Simulation summary

We ran r2SCAN with HSE06 band edges on W at the Al position in gallium aluminum phosphide (Ga3AlP4) (P-43m) (alloy with an ordered atomic arrangement) and found that its highest stable defect charge state is 1 e and its lowest charge state that is stable is -1 e.
We ran HSE06 on r2SCAN geometries on an In atom (bonded to 5 O; 3.00 Å from the defect) at interstitial H (charge +1; as a hydroxyl; nearest metals Ga at 2.3 Å, Ga at 2.6 Å, In at 2.7 Å, Ga at 2.8 Å and In at 3.0 Å) in amorphous oxide with a metal composition of In:Ga:Zn = 1:2:1 (remark: such values missed their lab check, which had only other elements; a learned potential made the glass) and found that its ¹¹⁵In NMR quadrupolar coupling parameter C_Q is 388 MHz.